Calculated properties

formula & system & functional & remark & result \\
\hline
alpha-Al2O3 & v_Al defect, overall spin moment 1 μB when the defect charge is -2, 0 μB when it is -3 & DFT (r2SCAN) & less sure for a partly filled level; such values missed their lab check & relaxation energy (charge -2, from the geometry of charge -3) 0.55 eV; Huang Rhys factor (charge -2, from the geometry of charge -3) 6.2; effective phonon energy (charge -2, along the -2/-3 configuration coordinate) 62 meV; relaxation energy (charge -3, from the geometry of charge -2) 0.59 eV; Huang Rhys factor (charge -3, from the geometry of charge -2) 6.5; effective phonon energy (charge -3, along the -2/-3 configuration coordinate) 67 meV \\
P on an interfacial Si site (coherent interface, C54 TiSi2(001) / O-terminated α-quartz SiO2(0001)) & most stable site, one solute atom per 0.59 nm², matched at 1:1 surface cells, rotated by 0.1°, SiO2 strained by -2.9% and -3.4%, with a the shortest axis and c the longest & DFT (r2SCAN) & an idealized interface, with no sites tried inside the SiO2 & shortest P-Ti distance from the solute 2.33 Å; shortest P-Si distance from the solute 2.48 Å; shortest P-O distance from the solute 3.14 Å; Bader charge of the P solute -1.24 e; Voronoi volume of the P solute 14.3 Å³ \\